Calculated properties

Within DFT-PBEsol, the Si$_{\mathrm{Al}}$ defect in cubic RhCuAl$_2$ intermetallic (Fm-3m) (on 1 of 16 sublattice sites) is found to have a substitution energy of 0.57 eV.
Within DFT (r2SCAN), In substituting for Ga (next to 2 As and 2 Se) in AgGa3As2Se2 (P-4m2) (1 in 12) is found to have a substitution energy of 0.13 eV.
Within SevenNet-0+D3(BJ) (machine-learned potential), Br substituting for Se (site 1 of 5) in Hf3ZrS3Se5 (P1) (1 in 10) is found to have a substitution energy of -0.49 eV.
Sn substituting for Hg in HgTe (F-43m) (1 in 16) was studied in DFT-PBEsol, where its substitution energy equals 0.65 eV.
Within DFT-PBEsol, the Co$_{\mathrm{Ni}}$ defect (8-fold site) in monoclinic Ni$_3$Sb$_2$As$_2$ (P2$_1$/c) (on 1 of 12 sublattice sites) is found to have a substitution energy of 0.10 eV.
The Si$_{\mathrm{In}}$ defect (8-fold site) in monoclinic Ca$_3$Zn$_8$In$_3$ intermetallic (C2/m) (on 1 of 6 sublattice sites) was studied in optB86b-vdW (remark: doubtful: it includes the strain energy of another functional's geometry), where its substitution energy equals 0.35 eV.
The N$_{\mathrm{Cl}}$ defect (site 2 of 4) in monoclinic Sc$_5$CCl$_8$ (C2/m) (on 1 of 16 sublattice sites) was studied in hybrid DFT (HSE06), where its substitution energy equals 1.11 eV.
Cu substituting for Al (11-fold site) in Ni6ZnAl8 (R-3) (1 in 16) was studied in DFT (r2SCAN), where its substitution energy equals 1.58 eV.
Within MACE-MPA-0 (machine-learned potential), the Sn$_{\mathrm{Hf}}$ defect in trigonal Hf$_2$TiCN$_2$ (P-3m1) (on 1 of 8 sublattice sites) is found to have a substitution energy of 5.88 eV.
Within PET-OMAD-S (machine-learned potential), the Ti$_{\mathrm{Hf}}$ defect in tetragonal hafnium nickel boride (HfNi$_2$B$_2$) (I4/mmm) (on 1 of 5 sublattice sites) is found to have a substitution energy of 0.33 eV.
Within PET-MAD-S 1.6 (machine-learned potential), the Ge$_{\mathrm{Ga}}$ defect (site 2 of 2) in orthorhombic ordered In$_{0.2}$Ga$_{0.8}$As$_{0.4}$Sb$_{0.6}$ (F222) (on 1 of 12 sublattice sites) is found to have a substitution energy of 0.99 eV.
The Hg$_{\mathrm{In}}$ defect in monoclinic La$_4$RhIn intermetallic (C2/c) (on 1 of 4 sublattice sites) was studied in r2SCAN+SOC (remark: doubtful: it includes the strain energy of another functional's geometry), where its substitution energy equals 0.01 eV.